We ran transition-state theory on ωB97M-V//r2SCAN+rVV10 on the reaction [C6H5S]* + HfCp(NMe2)3 → NMe2* + [C6H5S]Hf(C5H5)(NMe2)2 (HfCp(NMe2)3 = (cyclopentadienyl)tris(dimethylamido)hafnium) at a full inhibitor layer of benzenethiol (bound by PhSH + OH* → C6H5S* + H2O; 4.2 per nm²) on amorphous HfO2 with 6.7 OH/nm² (1.19 nm² slab cell, gas phase at 10 Pa) (remark: not checked against measurements; a higher saddle may lie on the way; from a constrained structure, not a true saddle; one patch of a glass that a learned potential made; with estimated vibrations) and found that its log10 of the net rate per site in s⁻¹ at 150 °C, ignoring competing reactions is -33.1, its log10 of the net rate per site in s⁻¹ at 250 °C, ignoring competing reactions is -28.2 and its log10 of the net rate per site in s⁻¹ at 350 °C, ignoring competing reactions is -24.8. When IrAl(110), Al/Ir-terminated: cyclo[CCHCHCHCH]* → cyclo[CCCHCHCH]* + H* is calculated with rev-vdW-DF2 (remark: not checked against measurements), the surface reaction energy ΔE, each adsorbate in its own cell is -0.34 eV.